First-principles data

## tetragonal NbAl₃ in I4/mmm, No. 139, B interstitial, most favorable position, B surrounded by 4 Al and 2 Nb atoms
r²SCAN results
energy quantum of the softest of the three localised boron vibrations with the host held fixed: 69 meV
second-lowest of the three local vibrational mode energies of B (host atoms fixed): 96 meV
highest of the three localised-mode energies of boron (frozen host): 97 meV